Calculated properties

Calculations on Bi4As3 (R-3m) with r²SCAN yield a unit-cell parameter a of 4.189 Å and a cell length c of 38.65 Å. Calculations on TiZrMgO5 (Cmc2_1) with HSE yield a unit-cell parameter a of 3.806 Å, a lattice parameter b of 10.03 Å and a cell length c of 10.31 Å. With r²SCAN, we obtain for Ir8BaP4 (I4/m) a unit-cell parameter a of 10.39 Å, a cell length c of 3.960 Å, a ρ of 13.98 g/cm3, a mean NN distance of 2.360 Å and a closest atom–atom distance of 2.221 Å. With r²SCAN, we obtain for sulfur replacing boron (10-fold site) in Mo5B3 (Fmmm) (1 in 12) a unit-cell parameter a of 8.344 Å, a lattice parameter b of 8.343 Å, a cell length c of 10.93 Å, a ⟨d⟩ from the doped site to its 10 NNs of 2.579 Å and a relative change in mean atomic volume of 1.250 %. With r²SCAN, we obtain for Pt5In (C2/m) a unit-cell parameter a of 4.886 Å, a lattice parameter b of 8.537 Å and a cell length c of 4.854 Å. Calculations on fluorine replacing oxygen (next to 1 Ca and 2 Sn) in SnCaK2O4 (P2/m) (1 in 16) with r²SCAN yield a unit-cell parameter a of 5.859 Å, a lattice parameter b of 3.408 Å, a cell length c of 6.434 Å and a relative change in mean atomic volume of 2.955 %. With r²SCAN, we obtain for Ca5AuZn4 (P4/mmm) a unit-cell parameter a of 3.628 Å, a cell length c of 18.42 Å, a ρ of 4.513 g/cm3, a mean NN distance of 3.140 Å and a closest atom–atom distance of 3.121 Å. With r²SCAN, we obtain for Cu2SiSe3 (Imm2) a unit-cell parameter a of 3.885 Å, a lattice parameter b of 11.55 Å and a cell length c of 5.538 Å. Calculations on Co2TaB4 (Immm) with GGA-PBEsol yield a unit-cell parameter a of 3.021 Å, a lattice parameter b of 3.105 Å and a cell length c of 12.36 Å. With HSE, we obtain for SrTeO4 (I41/a) a unit-cell parameter a of 7.744 Å, a lattice parameter b of 11.97 Å and a cell length c of 5.476 Å. Calculations on a sheet of CoCl3 with r²SCAN yield a unit-cell parameter a of 5.758 Å and a geometric thickness (center to center of the outermost atoms) of 2.530 Å. With r²SCAN, we obtain for CaIrSn3 (I4mm) a unit-cell parameter a of 4.767 Å and a cell length c of 11.06 Å.